Calculated properties

Formula	Space group	System	Theory	Remark	Quadrupole coupling eQVzz/h of ⁶⁷Zn [MHz]	Net spin on the atom (in its Voronoi cell) [electrons]
monoclinic InGaZnO4	No. 10	Ga_Zn–v_Zn, Ga and Zn ordered in rows, charge 0, spin 1/2, about Cs symmetry, nucleus: Zn with 4 O at 1.96 to 2.02 Å, 4.38 Å from the atom with the most spin	PBEsol on HSE06 geometries	this charge is never the stable one	6.11	0.008
ZnO	-	v_O, charge +1, spin 1/2, about C3v symmetry, nucleus: Zn with 4 O at 1.96 to 1.97 Å, 3.25 Å from the atom with the most spin	PBEsol on HSE06 geometries	this charge is never the stable one	-1.13	0.004